Calculated properties

| Formula | Case | Functional | Remark | Initial-state In 1s binding-energy shift (relative to its element's mean in the defect-free film) [eV] | Initial-state In 1s binding-energy shift (relative to the same atom without the defect) [eV] |
|---|---|---|---|---|---|
| amorphous In-Ga-Zn oxide (In:Ga:Zn = 2:1:1) | In atom (bonded to 5 O; to 6 O without the defect; 2.13 Å from the defect) at an O vacancy (charge 0; the missing O was bonded to 1 In and 2 Ga; nearest metals Ga at 1.6 Å, Ga at 1.6 Å, In at 2.1 Å, Zn at 3.2 Å and In at 3.2 Å) | DFT (r2SCAN) | not checked against measurements; a learned potential made the glass; with the core hole its sign may differ | 0.56 | 0.51 |